Crystal & Symmetry & System & Method & Remark & Result \\
\hline
V₂ReMoS₈ & Pmm2, no. 25 & neutral S-site vacancy (next to 2 Mo and 1 V), 24-atom supercell & PBEsol+DMFT & - & largest persistent d-electron local moment in the paramagnet 0.432 Bohr magnetons; maximum short-time (τ = 0) d-shell moment 1.843 Bohr magnetons \\
Co₂Pt₃Cu₇ & Cmmm, no. 65 & - & PBEsol+DMFT & - & largest persistent d-electron local moment in the paramagnet 1.575 Bohr magnetons; maximum short-time (τ = 0) d-shell moment 1.855 Bohr magnetons; quasiparticle mass renormalisation 4.399 \\
Ti₉Ge₂Te₁₆ & C2/m, no. 12 & dopant pair: middle & PBEsol+DMFT & - & largest persistent d-electron local moment in the paramagnet 0.116 Bohr magnetons; maximum short-time (τ = 0) d-shell moment 1.563 Bohr magnetons \\
CuAl2-type iron digermanide & - & - & PBEsol+DMFT & - & largest persistent d-electron local moment in the paramagnet 0.922 Bohr magnetons; maximum short-time (τ = 0) d-shell moment 1.893 Bohr magnetons \\
Ta₄Nb₂Al₇ & R3m, no. 160 & - & PBEsol+DMFT & - & largest persistent d-electron local moment in the paramagnet 0.169 Bohr magnetons; maximum short-time (τ = 0) d-shell moment 1.745 Bohr magnetons; quasiparticle mass renormalisation 1.038 \\
FeRh₄AuGa₂ & P4/mmm, no. 123 & neutral antisite Fe on the Ga sublattice (next to 4 Fe and 8 Rh), 32-atom supercell & PBEsol+DMFT & - & largest persistent d-electron local moment in the paramagnet 2.852 Bohr magnetons; maximum short-time (τ = 0) d-shell moment 3.018 Bohr magnetons \\
Ca3IrNi6B2 & C2/m & C substituting for B, 1 in 6 & PBEsol+DMFT & - & largest persistent d-electron local moment in the paramagnet 0.050 Bohr magnetons; maximum short-time (τ = 0) d-shell moment 1.005 Bohr magnetons \\
Mn₂Pt₆Ni & Fmmm, no. 69 & (001) slab, 5.8 Å thick & PBEsol+DMFT & not the ground state & largest persistent d-electron local moment in the paramagnet 4.082 Bohr magnetons; maximum short-time (τ = 0) d-shell moment 4.170 Bohr magnetons \\